Simulation summary

crystal & space group & case & theory & result \\
\hline
Pd$_{3}$Ge & Pm$\bar{3}$m & - & GGA-PBE & ν$_{H}$ 0.352; aggregate compressional wave velocity V$_{P}$ 4.630 km/s; shear sound speed (polycrystalline) 2.210 km/s; Debye temperature Θ$_{D}$ from the average sound velocity 298.8 K \\
WSTe & - & freestanding sheet, both in-plane lattice constants changed by -0.5% & r²SCAN & calculated energy band gap 1.38 eV \\
WSnO$_{5}$ & Pmn2$_{1}$ & (001) biaxial strain, ε = -1% & SevenNet-0 (machine-learned potential) & mean atomic volume 14.5 Å³ per atom \\
GeSi3 & P-4m2 & - & r²SCAN & G$_{Hill}$ 66.34 GPa; E$_{VRH}$ 160.1 GPa; single-crystal elastic constant C11 187.7 GPa; single-crystal elastic constant C12 28.51 GPa; single-crystal elastic constant C13 56.81 GPa \\